DFT results

Within MACE-MPA-0 (machine-learned potential), rhombohedral ScNi₃PtAu in R3m, rhombohedral (remark: doubtful: the cell and its end members may not have kept one structure) is found to have an energy relative to the composition-weighted average of ScNi₄Au and ScPt₄Au in their F-43m forms of -44.78 meV per atom.